Simulation summary

## YNbRh2Bi2 (Pmn21)
DFT-r2SCAN results
volume: 22.3 Å³/atom

## SnLiSbCl$_{6}$ (P312)
r2SCAN+rVV10 results
volume: 26.1 Å³/atom

## Ti2MnRh9 (P4/mmm)
DFT-r2SCAN results
volume: 13.9 Å³/atom

## Al$_{3}$Mn$_{2}$Cr$_{4}$C$_{3}$ (C2/c)
DFT-r2SCAN results
volume: 11.4 Å³/atom

## BaU2Te5 (I4/mcm)
r2SCAN+rVV10 results
volume: 32.6 Å³/atom

## Co$_{8}$Mn (I4/mmm)
DFT-r2SCAN results
volume: 11.2 Å³/atom

## PdFeV$_{6}$ (Pm$\bar{3}$)
DFT-r2SCAN results
volume: 13.1 Å³/atom

## ordered Sr$_{2}$CuW$_{0.4}$Mo$_{0.6}$O$_{6}$ (P$\bar{1}$)
r2SCAN+U results
volume: 12.4 Å³/atom